Calculated properties

NH4BAsO4F [Cc, monoclinic] by r²SCAN+rVV10 and r²SCAN (remark: signs depend on the cell's orientation) => piezoelectric stress coefficient e31 -0.09 C m⁻², piezoelectric stress coefficient e32 -0.02 C m⁻², piezoelectric stress coefficient e33 -0.18 C m⁻², piezoelectric stress coefficient e35 -0.04 C m⁻²
Bi2ZnPdO6 [R3, rhombohedral] by r2SCAN (remark: signs depend on the cell's orientation) => piezoelectric stress coefficient e11 -0.42 C m⁻², piezoelectric stress coefficient e14 -0.06 C m⁻², piezoelectric stress coefficient e15 2.01 C m⁻², piezoelectric stress coefficient e22 1.44 C m⁻², piezoelectric stress coefficient e31 1.82 C m⁻², piezoelectric stress coefficient e33 2.59 C m⁻²
CdAsP [I212121, orthorhombic] by r2SCAN (remark: signs depend on the cell's orientation) => piezoelectric stress coefficient e14 0.09 C m⁻², piezoelectric stress coefficient e25 -0.13 C m⁻², piezoelectric stress coefficient e36 0.45 C m⁻²
ZnNiSnF6 [P312, trigonal] by r²SCAN+U and HSE06 (remark: signs depend on the cell's orientation) => piezoelectric stress coefficient e14 -0.22 C m⁻², piezoelectric stress coefficient e22 0.30 C m⁻²
KSmGeSe4 [P21] by r²SCAN+rVV10 and r²SCAN (remark: signs depend on the cell's orientation) => piezoelectric stress coefficient e34 -0.03 C m⁻², piezoelectric stress coefficient e36 0.02 C m⁻²
tetragonal BiCoO3 [P4mm] by r²SCAN+U and HSE06 (remark: signs depend on the cell's orientation) => piezoelectric stress coefficient e15 3.86 C m⁻², piezoelectric stress coefficient e31 1.44 C m⁻², piezoelectric stress coefficient e33 1.67 C m⁻²
BaNiTeO6 [P312, trigonal] by r²SCAN+U (remark: signs depend on the cell's orientation) => piezoelectric stress coefficient e14 -0.14 C m⁻², piezoelectric stress coefficient e22 -0.38 C m⁻²
Cu2CdGeSe2S2 [Fmm2, orthorhombic] by r2SCAN (remark: signs depend on the cell's orientation) => piezoelectric stress coefficient e15 -0.12 C m⁻², piezoelectric stress coefficient e24 0.22 C m⁻², piezoelectric stress coefficient e31 -0.02 C m⁻², piezoelectric stress coefficient e32 0.20 C m⁻², piezoelectric stress coefficient e33 0.14 C m⁻²
Mg2ZnO3 [Cmc21, orthorhombic] by r2SCAN (remark: signs depend on the cell's orientation) => piezoelectric stress coefficient e15 -0.43 C m⁻², piezoelectric stress coefficient e24 -0.44 C m⁻², piezoelectric stress coefficient e31 -0.64 C m⁻², piezoelectric stress coefficient e32 -0.65 C m⁻², piezoelectric stress coefficient e33 1.53 C m⁻²
WMo3Te4Se4 [P3m1, trigonal] by r²SCAN+rVV10 and r²SCAN (remark: signs depend on the cell's orientation) => piezoelectric stress coefficient e15 0.00 C m⁻², piezoelectric stress coefficient e22 0.04 C m⁻², piezoelectric stress coefficient e31 0.00 C m⁻², piezoelectric stress coefficient e33 -0.01 C m⁻²
Ba(OH)2·H2O [Pmc21, orthorhombic] by r²SCAN+rVV10 and r²SCAN (remark: signs depend on the cell's orientation) => piezoelectric stress coefficient e15 -0.13 C m⁻², piezoelectric stress coefficient e24 -0.19 C m⁻², piezoelectric stress coefficient e31 -0.01 C m⁻², piezoelectric stress coefficient e32 -0.04 C m⁻², piezoelectric stress coefficient e33 0.25 C m⁻²
Mg2Cd2TeSe3 [C2, monoclinic] by r²SCAN+rVV10 and r²SCAN (remark: signs depend on the cell's orientation) => piezoelectric stress coefficient e14 -0.10 C m⁻², piezoelectric stress coefficient e16 0.15 C m⁻², piezoelectric stress coefficient e21 0.18 C m⁻², piezoelectric stress coefficient e22 -0.01 C m⁻², piezoelectric stress coefficient e23 -0.15 C m⁻², piezoelectric stress coefficient e25 -0.13 C m⁻²
BaCrSeO6 [C2] by r²SCAN and HSE06 (remark: signs depend on the cell's orientation) => piezoelectric stress coefficient e14 0.09 C m⁻², piezoelectric stress coefficient e16 0.58 C m⁻², piezoelectric stress coefficient e21 0.09 C m⁻², piezoelectric stress coefficient e22 0.31 C m⁻², piezoelectric stress coefficient e23 0.18 C m⁻², piezoelectric stress coefficient e25 -0.05 C m⁻²
MgCoCr4O8 [I-4m2, tetragonal] by r²SCAN+U and HSE06 (remark: signs depend on the cell's orientation) => piezoelectric stress coefficient e15 0.12 C m⁻², piezoelectric stress coefficient e31 0.15 C m⁻²
BaNdGaO4 [P212121, orthorhombic] by r2SCAN (remark: signs depend on the cell's orientation) => piezoelectric stress coefficient e14 0.01 C m⁻², piezoelectric stress coefficient e25 -0.02 C m⁻², piezoelectric stress coefficient e36 0.11 C m⁻²
half-Heusler LiZnSb by r2SCAN (remark: signs depend on the cell's orientation) => piezoelectric stress coefficient e14 0.70 C m⁻²